Calculated properties

alpha-quartz SiO2 [P3221], Gd on Si's site; r²SCAN with HSE06 band edges + a polaron self-interaction correction (remark: a charge may not be stable; such peaks were too low in GaN; this method missed its lab check on levels); emission peak if radiative (electron capture at charge 0) 3.87 eV
the reactant complex of the gas-phase reaction Ru(C2H5)Cp(CO)2 + Si(O)(OSiH3)3 → Ru(C2H4)Cp(CO)2 + Si(OH)(OSiH3)3, doublet; second reactant: a molecular model of a non-bridging oxygen, which is an Si-O radical; surface modeled: silica; ωB97X-D3(BJ); C-H distance (bond that the reaction breaks) 1.10 Å; C-H Mayer bond order (bond that the reaction breaks) 0.97; O-H distance (bond that the reaction forms) 5.23 Å; O-H Mayer bond order (bond that the reaction forms) 0.00
cleavage of fluorine from surface-bound CH3F, with CH3 and F both staying adsorbed, on TaSi2(10-12) terminated by silicon; r²SCAN+rVV10//rev-vdW-DF2 (remark: not checked against measurements); reaction energy (each species adsorbed separately) -2.31 eV
H at an interstitial site in amorphous Ga-Zn oxide (Ga:Zn = 1:1 at. ratio), +1 charge state, Ga–OH–Zn hydroxyl, d(Ga–O) = 1.90 Å, d(Zn–O) = 2.02 Å, d(H···O) = 1.85 Å to the next O; r2SCAN (remark: a learned potential made the glass; this method's wavenumbers just missed their lab check); harmonic O-H stretch wavenumber 3569 cm-1; O-H bond length 0.973 Å; Bader charge of H 0.60 e
amorphous InGaZnO4 of low density (4.75 g/cm³), Ga atom (neighbours O at 1.82, 1.86, 1.87 and 1.87 Å; nearest metal Ga at 2.85 Å; 4.71 Å from the defect) at an O vacancy (charge +1; the missing O was bonded to 1 In, 1 Ga and 1 Zn; nearest metals Zn at 1.9 Å, In at 2.1 Å, Ga at 2.1 Å, Ga at 3.1 Å and Zn at 3.7 Å); HSE06 on r²SCAN geometries (remark: a learned potential made the glass; this form is never the stable one in HSE06); net s spin on the atom (in its PAW sphere) 0.002 electrons; net p spin on the atom (in its PAW sphere) 0.003 electrons; net d spin on the atom (in its PAW sphere) 0.001 electrons
gas-phase reaction FeCpCl(CO)2 → FeCp(CO)2 + Cl; a collision-limit estimate on ωB97M(2)//PBE0-D3(BJ) (remark: not checked against measurements); log10 of an upper bound on the high-pressure rate constant in s⁻¹ (200 °C) -17.8; log10 of an upper bound on the high-pressure rate constant in s⁻¹ (300 °C) -11.7; log10 of an upper bound on the high-pressure rate constant in s⁻¹ (400 °C) -7.4
acac detachment on Al/Co-terminated CoAl(110) (Al(N(CH3)2)(acac) → Al(N(CH3)2) + acac, all species adsorbed), acac: acetylacetonate; RPBE//rev-vdW-DF2 (remark: this method puts whole depositions too far uphill); reaction energy (each species adsorbed separately) 1.10 eV
Mn + As system (two neutral atoms in free space), lowest-energy electronic solution found, vs. two non-interacting atoms; scalar-relativistic LDA (remark: not checked against measurements); interaction energy (2 Å apart) -2.626 eV; interaction energy (2.2 Å apart) -2.810 eV
adsorbate-free m-HfO2(-111), reaction Hf* + WF6(g) → [1 W in Hf's place, with 2 F adsorbed]* + HfF4(g) at a top Hf atom (originally bonded to 6 O), 1.31 nm² surface cell; rev-vdW-DF2//r²SCAN+rVV10 (remark: not checked against measurements); reaction energy of the conversion -1.53 eV
Ge–H bond oxidation in GeF3-H by aqueous peracetic acid (PAA), 3 more waters included explicitly, 1 mol dm⁻³ etchant, oxidation proceeds stepwise; ωB97M-V/SMD//B3LYP-D4 (remark: this method missed its lab check; probably too high, as this functional overestimates saddles with a long O-O bond); electronic energy of the third transition state relative to the separated reactants (Ge-O forms, H-O forms, Ge-H breaks, O-O breaks and 2 H transfers) 52.9 kJ/mol
non-crystalline Al2O3 with 7.2 surface OH groups per square nanometer, reaction O-H* + Ru(dmbd)(CO)3 → O-Ru(CO)3(dmbd·H)* (Ru(dmbd)(CO)3 = tricarbonyl(2,3-dimethylbutadiene)ruthenium), 1.11 nm² surface unit cell, gas-phase pressure of 10 Pa; transition-state theory on r²SCAN+rVV10 (remark: this method missed its lab check on sticking probabilities; a lower path may exist; one patch of a glass that a learned potential made; the product can fall back, so it assumes a further step that takes 1 s; the slab has a lower form; with estimated vibrations); log10 of the net rate per site in s⁻¹, ignoring competing reactions (150 °C) -11.0; log10 of the net rate per site in s⁻¹, ignoring competing reactions (250 °C) -11.7; log10 of the net rate per site in s⁻¹, ignoring competing reactions (350 °C) -12.2; log10 of the net rate per site in s⁻¹, ignoring competing reactions (450 °C) -12.5
cubic BAs, N_i, q = +1, n_def = 1 × 10²⁰ cm⁻³, no scattering by free carriers; HSE06 (partly with r²SCAN force constants) + T-matrix and Boltzmann transport (remark: the same calculation in r2SCAN missed its lab check on dopants that give free carriers; from a small supercell, whose images affect the defect strongly; rough, as an atom is too loosely held to be harmonic); lattice thermal conductivity at 300 K (free paths limited by boundaries to 20 nm) 18.6 W/(m K); lattice thermal conductivity at 300 K (free paths limited by boundaries to 100 nm) 46.8 W/(m K); lattice thermal conductivity at 300 K (free paths limited by boundaries to 1000 nm) 84.3 W/(m K)